{"formula": "orthorhombic ordered Si0.25Ge0.75", "sg": "Imm2, #44", "xc": "HSE06 hybrid DFT", "energy of mixing from Si and Ge in the P63/mmc structure [meV/atom]": 9.655}